Computed values

[RPBE on rescaled r²SCAN geometries] cubic rhodium aluminide (Pm-3m), freestanding 0.63-nm-thick (110)-oriented thin film, 3 atomic layers thick, top surface covered by an ordered chlorine overlayer at 8 atoms nm⁻², T = 300 K, current ∥ [1-10] (remark: not checked against measurements; the adsorbed atoms are so close that they probably repel and overlap): width-normalised ballistic conductance for a chemical potential shift of -0.2 eV = 2.41 G₀/nm, width-normalised ballistic conductance for a chemical potential shift of -0.1 eV = 3.00 G₀/nm, width-normalised ballistic conductance for a chemical potential shift of +0.1 eV = 3.03 G₀/nm, width-normalised ballistic conductance for a chemical potential shift of +0.2 eV = 2.65 G₀/nm
[rev-vdW-DF2] reaction of adsorbed WOF4 with adsorbed SiH3 to form adsorbed WOF3 and SiH3F on W(110): length of the breaking W-F bond in the transition state = 2.45 Å, fluorine-silicon distance in the activated complex (bond being formed) = 2.06 Å, ν‡ (magnitude of the imaginary frequency, fixed slab) = 221 1/cm, net adsorbate charge at the transition state from Bader analysis = -1.87 e, ZPVE correction to the forward barrier height = -0.01 eV
[rev-vdW-DF2] pristine (111) facet of Ag, ordered monolayer of the phosphonic acid C10H6F17O3P (R-PO(OH)2 → RPO3H* + ½ H2, R = 1H,1H,2H,2H-perfluorodecyl), coverage 2.78 molecules nm⁻², 1 per surface cell (remark: this kind of calculation missed its lab check): monolayer thickness d between the uppermost atoms of the uncoated substrate and of the molecules, neglecting H = 13.0 Å
[HSE06] hexagonal lanthana, vacancy–H complex (V_O–H_i), charge -2, spin 3/2, on the O site with 4 La at a mean 2.39 Å, about C3v symmetry, nucleus: La with 1 H at 2.33 Å and 6 O at 2.37 to 2.90 Å, 3.78 Å from the atom with the most spin, mean of 3 alike (remark: hardly checked against measurements for such a metal; the ground state is unsure; the orbital term is left out, and may be large; the isotropic part lacks core polarization): ¹³⁹La A-tensor principal component (smallest in magnitude) = 60.9 MHz, middle eigenvalue of the ¹³⁹La hyperfine interaction tensor (ordered by absolute value) = 67.9 MHz, largest-magnitude principal value of the ¹³⁹La hyperfine tensor = 81.7 MHz
[HSE06 on r²SCAN+rVV10 geometries] substitutional V on the Nb site at the 180° (11-20) domain wall of LiNbO3 (R3c), Y wall, q = 0, defect at rhombohedral fractional coordinates (0, 0, 0) of the non-polar parent, wall area per defect 82 Å² (remark: not checked against measurements): migration barrier for the domain-wall step through the defect, easier direction = 0.391 eV, harder-direction activation barrier for a domain-wall step across the defect = 0.392 eV, ΔE_barrier for the DW to pass the defect, overall, easier direction = 0.525 eV, Ea for domain-wall motion past the defect (overall, hard direction) = 0.527 eV, domain-wall propagation barrier in the absence of the defect, at equal wall area = 0.219 eV
[r²SCAN + T-matrix and Boltzmann transport] 3C-silicon carbide (F-43m), interstitial F atom (F_i), charge state +1, free-carrier scattering neglected, defect concentration 1 × 10²⁰ cm⁻³, T = 300 K, RTA (remark: this method missed its lab check on dopants that give free carriers; the defect's scattering is probably a little low; may not be converged in the phonon mesh; rough, as an atom is too loosely held to be harmonic): phonon frequency at 50% cumulative lattice thermal conductivity = 3.8 THz, cutoff phonon mean free path for 50% accumulation of κ_lat = 840 nm
[r²SCAN-D4//ωB97X-D3(BJ)] gas-phase dissociation SnMe(SiH3) → Sn(SiH3) + CH3 (remark: not checked against measurements): D_0 = 2.07 eV
[r²SCAN on r²SCAN+rVV10 geometries] pristine GaN (10-10) facet, adsorbed product of the step SiMe3(NMe2) → SiMe3* + NMe2*, at a coverage of 1.01/nm² (remark: the product may have lower forms): vacuum level with the adsorbate relative to that of the adsorbate-free surface = -0.39 eV
[r2SCAN] a-InGaZnO4 (low density, 4.75 g/cc), O atom (bonded to 1 In, 1 Ga and 1 Zn; 3.14 Å from the defect) at interstitial H (charge -1; as H on metal; nearest metals Zn at 1.7 Å, In at 2.2 Å, In at 2.2 Å, Ga at 2.9 Å and In at 3.3 Å) (remark: such values missed their lab check; a learned potential made the glass; usually not the lowest form at this charge; includes a lasting rearrangement of the glass): ¹⁷O NMR quadrupolar coupling parameter C_Q = 4.39 MHz, electric field gradient asymmetry parameter = 0.35
[harmonic transition-state theory on rev-vdW-DF2] reaction Rh(cod)(Cp)* + O* → Rh(cod)* + cyclo[CH(O)CHCHCHCH]* on Rh(111), cod: 1,5-cyclooctadiene (remark: this method missed its lab check on barriers; only an estimate, as no saddle converged): log10 k_fwd (s⁻¹ per site, unit coverages) at 200 °C = 2.2, log10 k_fwd (s⁻¹ per site, unit coverages) at 300 °C = 4.1, log10 k_fwd (s⁻¹ per site, unit coverages) at 400 °C = 5.4, 300 °C reverse rate constant per site at unit coverages, log10(k/s⁻¹) = -4.8
[r²SCAN+rVV10] Si2H6/monolayer MoS2, freestanding, molecular adsorption, coverage 0.72 nm⁻²: surface preparation energy (distortion to the adsorption geometry) = 0.00 eV, E_def(adsorbate) = 0.05 eV, interaction energy (E_int) of the distorted fragments, adsorbate and surface = -0.32 eV, dispersion component of the adsorption energy from the nonlocal correlation functional = -0.23 eV
[r2SCAN] an O vacancy in a stack of amorphous HfO2 between TiN(111) electrodes with 5.2 more O per nm², 9.4 Å from the electrode's outer plane at interface 1, in the amorphous HfO2, at a site bonded to 4 Hf, 8.6×10¹³ per cm² (remark: one site in one model): stable charge state for EF at the electrode Fermi level = 0.00 e, Bader electrons gained by the electrode from the defect = 0.07, nearest Hf-Hf distance spanning the vacancy = 3.07 Å
[ωB97M(2)//ωB97M-V] gas-phase reaction BH2(OMe) → BH3 + HCHO (remark: not checked against measurements; the saddle lies below the separated products): enthalpy of activation, ΔH‡, at T = 298 K for one step = 237.1 kJ/mol
[r²SCAN+rVV10] Ruddlesden-Popper phase Ca2HfO4, Pbca (No. 61), (001) film strained biaxially by -2%, axes of the Ruddlesden-Popper aristotype cell, a ≤ b (remark: this method missed its lab check; r2SCAN+rVV10 missed a lab check of how strain shifts anatase's soft mode): polar soft-mode frequency ωSM along a = 90 1/cm, wavenumber of the soft transverse optical phonon polarised along b = 90 1/cm, soft phonon frequency for polarization along c = 202 1/cm, ratio of the soft-mode dielectric strength to the ionic permittivity along a = 0.16, soft-mode dielectric strength normalised to the sum over all polar phonons (E ∥ b) = 0.16, soft-mode share of the c-axis lattice permittivity = 0.38
[PBEsol + Boltzmann transport with a constant mean free path] LuB2C (Pbam), r2SCAN structure, axes c < a < b (remark: the same calculation in r2SCAN missed its lab check; so anisotropic that a polycrystal's value can lie far from the mean): ordinary Hall effect (OHE) coefficient in a weak a-axis magnetic field at 295 K (negative for electrons) = 2.58 ×10⁻¹⁰ m³/C, ordinary low-field Hall coefficient RH for B ∥ b at 295 K (negative for electrons) = 0.146 ×10⁻¹⁰ m³/C, ordinary weak-field Hall coefficient at 295 K with the field along the c axis (negative for electron-like carriers) = 2.76 ×10⁻¹⁰ m³/C, 295 K ordinary Hall coeff. (low field, avg. over directions, − for electrons, + for holes) = 1.83 ×10⁻¹⁰ m³/C
[ωB97M-V//PBE0-D3(BJ)] gas-phase reaction Si(CH3)3(OCH(CH2N(CH3)2)(CH3)) → CH3CHCHN(CH3)CH3 + Si(CH3)3(OH) (remark: this method missed its lab check on main-group barriers): ΔH‡ at 298 K for one step = 262.3 kJ/mol
[harmonic transition-state theory on RPBE//rev-vdW-DF2] CH2CHO* → CH2CO* + H* on Ru(0001): 200 °C forward rate constant, log10(k/s⁻¹) = 12.6, 300 °C forward rate constant, log10(k/s⁻¹) = 12.8, 400 °C forward rate constant, log10(k/s⁻¹) = 12.9, 300 °C reverse rate constant per site at unit coverages, log10(k/s⁻¹) = 8.7
[r²SCAN+rVV10] BPSG dielectric containing three boron and two phosphorus atoms per 14 silicon atoms (represented by Si28B6P4O75), reaction B-O + HF → B-F + H-O of one molecule with one B-O bond, at the transition state for a representative 1.35 Å B–O bond, attacked B coordinated by 3 O, leaving O by 1 B and 1 Si at 142° to the bond (remark: the glass is a bond-switching model; the highest of 2 saddles): Bader atomic charge Q of the attacked boron centre = 2.45 e, net Bader charge on the departing O = -1.56 e, partial charge (Bader) on the molecule's F = -0.78 e, net Bader charge on the transferring H = 0.69 e
[HISS + one-dimensional multiphonon theory with HSE06 coupling] cubic indium(III) oxide, Li on the In site (Li_In), at the In site with 6 O neighbors (average distance 2.19 Å), spin moment 1 μB in the +1 charge state and 0 μB in the 0 charge state (remark: the same atoms are lower as another defect; the carrier changes its orbital on the way; other routes probably dominate; depends on where the coupling is taken; such values missed their lab check badly, and real capture can be far faster): direct MPE electron capture cross section at 300 K (initial charge +1) = 6.7e-18 cm²
[PBEsol + Boltzmann transport with a constant relaxation time] cubic Ca5Pd6Ge6 (Im-3m), crystal structure from r2SCAN (remark: the same calculation in r2SCAN missed its lab check on Hall coefficients for a constant mean free path; the mean Hall coefficient's sign depends on the scattering that is assumed): ordinary RH (295 K, B → 0) = -0.350 ×10⁻¹⁰ m³/C
[ωB97M-V//PBE0-D3(BJ)] gas-phase reaction SeH(NHMe) → SeH + NHMe (remark: not checked against measurements): DH_298 (bond dissociation enthalpy) = 214.9 kJ/mol, Gibbs free energy of reaction at 298 K and 1 bar = 170 kJ/mol, Gibbs free energy of reaction at 500 K and 1 bar = 139 kJ/mol, Gibbs free energy of reaction at 700 K and 1 bar = 108 kJ/mol
[harmonic transition-state theory on RPBE//rev-vdW-DF2] reaction cyclo[CH(SiI2)CHCHCHCH]* → (Cp)* + SiI2* on Si-terminated TaSi2(10-12): 200 °C forward rate constant, log10(k/s⁻¹) = 4.3, 300 °C forward rate constant, log10(k/s⁻¹) = 5.9, 400 °C forward rate constant, log10(k/s⁻¹) = 7.1, 300 °C reverse rate constant per site at unit coverages, log10(k/s⁻¹) = 4.8
[LAK on r²SCAN geometries] a-In–Ga–Zn–O with cation ratio In:Ga:Zn = 10:1:1, O atom (bonded to 2 In and 1 Ga; 3.75 Å from the defect) at interstitial H (charge -1; as a hydroxyl; nearest metals In at 2.4 Å, In at 2.5 Å, In at 2.5 Å, In at 2.6 Å and In at 3.1 Å) (remark: such values missed their lab check; a learned potential made the glass; it may ionize in a larger cell; metals trap two of the electrons, and in HSE06 such forms are almost never as stable as charge +1; includes a lasting rearrangement of the glass): ¹⁷O NMR quadrupolar coupling parameter C_Q = 4.84 MHz
[r²SCAN+rVV10] short-circuited W(110)/Hf0.5Zr0.5O2(001)/W(110) capacitor with a polar Pca2_1 film, 8 cation planes thick, ordered alloy, bcc W strained to fit the film, abrupt single-domain model, polarization counted from cubic fluorite, with Ta in place of all the outermost cations and 1/2 O added for each outermost cation at its top interface, at the top electrode (remark: this method missed its lab check; includes any change in the interface's bonding): change in electron Schottky barrier height on polarization reversal (P away from minus toward the electrode) = 0.76 eV, change in electron Schottky barrier height on polarization reversal, scaled to a thick film (P away from minus toward the electrode) = 0.78 eV, λ_eff = 0.063 Å